Simulation summary

With DFT-PBEsol, we obtain for W self-diffusion along the coherent interface of W(001) with TiN(001) (matched at 1:1 surface cells, rotated by 0°, TiN strained by 5.9% and 5.9%) (remark: the same calculation in r2SCAN missed its lab check; an idealized interface) a formation energy of the W vacancy of 3.16 eV and a formation energy of the W self-interstitial of 7.08 eV.